Computed values

[PBE0-D3(BJ)] gaseous In(NH2)(NMe2)2: shortest centre–ligand In–N bond length = 2.014 Å, longest In-N bond length, centre to ligand = 2.032 Å, IAO charge on the central In = 1.08 e, Bader charge of the central In atom = 1.61 e
[PBE0-D3(BJ)] gaseous [In(NMe2)3]2: shortest centre–ligand In–N bond length = 2.045 Å, longest In-N bond length, centre to ligand = 2.219 Å, IAO charge on the central In = 1.04 e, Bader charge of the central In atom = 1.66 e, separation of the two central atoms = 3.226 Å
[PBE0-D3(BJ)] gaseous In(NiPr2)3: shortest centre–ligand In–N bond length = 2.047 Å, longest In-N bond length, centre to ligand = 2.063 Å, IAO charge on the central In = 0.97 e, Bader charge of the central In atom = 1.64 e